Calculated properties

Compound & Case & Functional & Remark & Energy with respect to 0.5 SrTiO$_{3}$ + 0.5 CaHfO$_{3}$ in their perovskite phases [meV per formula unit] \\
\hline
SrTiO$_{3}$/CaHfO$_{3}$ superlattice (perovskite structure, (001) orientation) & 1 and 1 cation planes in turn, stress-free & r²SCAN+rVV10 & not checked against measurements & 135.8 \\